When In1 Ir1 O6 Sr2 (space group C2/m) (+0.75% biaxial strain in the (001) plane) is calculated with PBEsol, the average volume per atom is 13.2 Å³ per atom. When ordered In₀.₂Ga₀.₈P₀.₆Sb₀.₄ (space group Imm2) (+1.6% uniaxial strain along [001], other dimensions held) is calculated with SevenNet-0 (machine-learned potential), the E_strain is 1.563 meV per atom and the applied uniaxial stress (σ > 0 for tension) is 1.230 GPa.